Formula	Space group	System	Functional	Remark	Result
RbMnAs	P4/nmm	neutral arsenic-on-manganese antisite (As_Mn), 24-atom host supercell	MGGAC	-	D(E) averaged from about 0.4 eV below to about 0.4 eV above E_F 0.247 states/eV per atom; spin polarisation of the electronic states near the Fermi level -8.14 %; total spin magnetic moment of the cell 5.714 Bohr magnetons; maximum local spin moment 4.024 Bohr magnetons
beta-zirconium monosilicide	Cmcm	platinum substituting for silicon (Pt_Si), 1 in every 12 substituted	HSE06	-	substitution energy -0.19 eV
Fe6Pt5Ni	Immm	-	PBEsol	-	enthalpy of formation -0.17 eV atom⁻¹
CsUAgSe3	Cmcm	neutral uranium vacancy defect (Vac_U), 36-atom host supercell	r2SCAN	-	D(E) averaged from about 0.4 eV below to about 0.4 eV above E_F 0.223 states/eV per atom; spin polarisation of the electronic states near the Fermi level 71.72 %; total spin magnetic moment of the cell 6 Bohr magnetons; maximum local spin moment 1.836 Bohr magnetons
Sn3Ge11	R3m	neutral germanium vacancy defect (Vac_Ge) (site 7 of 11), 42-atom host supercell	PBEsol	-	D(E) averaged from about 0.4 eV below to about 0.4 eV above E_F 0.196 states/eV per atom
Ti3AlC	R-3m	thallium substituting for aluminum (Tl_Al), 1 in every 7 substituted	PBEsol	-	D(E) averaged from about 0.4 eV below to about 0.4 eV above E_F 0.675 states/eV per atom
Fe3Co	P4/nmm	(100) facet, 5.6 Å thick	PBEsol	-	magnetization M 2.45 μB/atom
Hf4C2SbTe	P-6m2	nitrogen substituting for carbon (N_C), 1 in every 8 substituted	PET-MAD-S 1.6 (machine-learned potential)	-	substitution energy -0.98 eV
La4SiAs2Se	P2/m	P substituting for Si, 1 in 4	SevenNet-l3i5 (machine-learned potential)	-	substitution energy -2.29 eV
CaPd2SiP	I4mm	(100) surface, 6.2 Å film	r2SCAN	-	surface energy 1.19 J/m^2
Sn2GeSi	Pm	aluminum substituting for tin (Al_Sn) (site 4 of 6), 1 in every 12 substituted	r2SCAN	-	substitution energy 0.09 eV
Nb2Mo2S3Se5	Cm	arsenic substituting for selenium (As_Se) (site 1 of 5), 1 in every 15 substituted	r2SCAN+D3(BJ)	-	substitution energy 1.56 eV
Zr5Pb3P	P63/mcm	neutral zirconium vacancy defect (Vac_Zr) (17-fold site), 36-atom supercell, referenced to the pure elements	r2SCAN+SOC	doubtful: it includes the strain energy of another functional's geometry	defect formation energy 2.59 eV
Hf2Co2In	P4/mbm	(100) surface, 3.5 Å film	HSEsol	-	work function Φ 3.55 eV
MgHfZn2	Fm-3m	-	PET-OMat-S (machine-learned potential)	-	wavenumber of the lowest-lying optical phonon at the Brillouin zone centre (negative if imaginary) 136.9 cm⁻¹
LaYBi2	R-3m	-	LDA	-	Θ_D (elastic) 207.6 K
rhombohedral bismuth	-	substitutional germanium (Ge_Bi), 1 in every 32 substituted	LDA	doubtful	substitution energy 0.65 eV
Mn2FeAl	F-43m	neutral aluminum-on-manganese antisite (Al_Mn) (next to 4 Fe and 4 Mn), 32-atom supercell, referenced to the pure elements	PBEsol	doubtful	defect formation energy -0.50 eV
AgRh3Ni3Pt2	Cm	-	HSE06	-	magnetization M 0.84 μB/atom
CoCu	Pmma	-	r2SCAN	-	atomic volume 11.3 Å³ per atom
Ba2Cu4SnGe3	P-4m2	neutral Ba vacancy, 30-atom cell, from the pure elements	r2SCAN	-	defect formation energy 3.64 eV
HfSbS4	-	2D form	PBEsol	-	D(E) averaged from about 0.4 eV below to about 0.4 eV above E_F 0.255 states/eV per atom
V2CuNi5	Cmmm	-	SevenNet-l3i5 (machine-learned potential)	-	Hill-averaged shear modulus G_H 62.99 GPa; VRH-averaged elastic modulus E 171.2 GPa; highest zone-center phonon frequency of the computed cell 289.8 cm⁻¹; isotropic Poisson ratio (VRH) 0.359; polycrystalline longitudinal sound velocity 5.812 km s⁻¹; polycrystalline shear wave velocity 2.724 km s⁻¹
Mg2Fe3P	R-3m	-	r2SCAN	not the ground state	length of lattice vector a 4.959 Å; c 11.36 Å
ZrCuGa	Imm2	neutral copper-on-gallium antisite (Cu_Ga), 24-atom supercell, referenced to the pure elements	SevenNet-0 (machine-learned potential)	-	defect formation energy 0.95 eV
Hf5Zn	P4/mmm	(110) facet, 4.4 Å thick	r2SCAN	-	work function Φ 4.13 eV
Pb2SnSe2Te	P3m1	neutral tin-on-lead antisite (Sn_Pb) (next to 3 Se and 3 Te), 24-atom supercell, referenced to the pure elements	LAK	doubtful: it includes the strain energy of another functional's geometry	defect formation energy 0.54 eV
InAlTe3	Cc	(010) facet, 19.3 Å thick	r2SCAN	-	calculated direct band gap 1.462 eV
Ag2CuSbTe4	I-42m	-	SevenNet-l3i5 (machine-learned potential)	-	bulk modulus 36 GPa
RhCo4	I4/mmm	(110) facet, 3.6 Å thick	HSE06	-	calculated bandgap energy 0.00 eV
SnTeS4	Pmn21	2D form, number of layers: 1	rVV10	-	calculated direct band gap 1.135 eV
Mg2Zn5Te7	Imm2	aluminum substituting for zinc (Al_Zn) (site 2 of 3), 1 in every 10 substituted	r2SCAN+SOC	doubtful: it includes the strain energy of another functional's geometry	substitution energy 1.43 eV